Computed values

Calculations on the 193Ir Mössbauer spectrum of MgVRhIr (P4mm) with r²SCAN yield an Ir IS vs. Ir metal of 0.89 mm/s.

With r²SCAN, we obtain for recoil-free γ-ray resonance absorption by iridium-193 in tetragonal Al2IrNiMn4 (P-4m2, tetragonal) an Ir IS vs. Ir metal of 0.52 mm/s.

Calculations on recoil-free γ-ray resonance absorption by iridium-193 in tetragonal IrRuBaGe2 (I-4m2, tetragonal) with r²SCAN yield an Ir IS vs. Ir metal of -0.47 mm/s.

With r²SCAN, we obtain for the 193Ir Mössbauer spectrum of CuIrTeO6 (C2/c) an Ir IS vs. Ir metal of -0.77 mm/s.

With r²SCAN+rVV10, we obtain for recoil-free γ-ray resonance absorption by iridium-193 in monoclinic IrFe2Cl8 (Cm, monoclinic) an Ir IS vs. Ir metal of -1.85 mm/s.

With r²SCAN, we obtain for the 193Ir Mössbauer spectrum of LiIrAl2 (Fm-3m) an Ir IS vs. Ir metal of 1.05 mm/s and an Ir quadrupole splitting of 0.00 mm/s.

With r²SCAN, we obtain for recoil-free γ-ray resonance absorption by iridium-193 in orthorhombic IrFe (Pnma, orthorhombic) an Ir IS vs. Ir metal of 0.66 mm/s.

With r²SCAN, we obtain for recoil-free γ-ray resonance absorption by iridium-193 in orthorhombic Ir2Rh3La2B4 (Fmmm, orthorhombic) an Ir IS vs. Ir metal of 0.92 mm/s.

Calculations on recoil-free γ-ray resonance absorption by iridium-193 in orthorhombic IrRu2W (Ama2, orthorhombic) with r²SCAN yield an Ir IS vs. Ir metal of 1.03 mm/s.

With r²SCAN, we obtain for the 193Ir Mössbauer spectrum of FeRh6Ir (Fm-3m) an Ir IS vs. Ir metal of 0.90 mm/s.

With r²SCAN, we obtain for recoil-free γ-ray resonance absorption by iridium-193 in tetragonal Ir2SrGeAs (I4mm, tetragonal) an Ir IS vs. Ir metal of -0.80 mm/s.

Calculations on recoil-free γ-ray resonance absorption by iridium-193 in hexagonal IrFe3Ta2 (P63/mmc, hexagonal) with r²SCAN yield an Ir IS vs. Ir metal of 1.74 mm/s.

Calculations on recoil-free γ-ray resonance absorption by iridium-193 in tetragonal IrRhSrSi2 (I-4m2, tetragonal) with r²SCAN yield an Ir IS vs. Ir metal of 0.02 mm/s.

Calculations on recoil-free γ-ray resonance absorption by iridium-193 in monoclinic Ag2IrLa8 (C2/m, monoclinic) with r²SCAN yield an Ir IS vs. Ir metal of 2.44 mm/s.

Calculations on recoil-free γ-ray resonance absorption by iridium-193 in cubic Sn4Ir4Ba3 (I-43m, cubic) with r²SCAN yield an Ir IS vs. Ir metal of -0.69 mm/s.

With r²SCAN, we obtain for recoil-free γ-ray resonance absorption by iridium-193 in rhombohedral barium hexafluoroiridate(IV) (R-3m, rhombohedral) an Ir IS vs. Ir metal of -1.60 mm/s.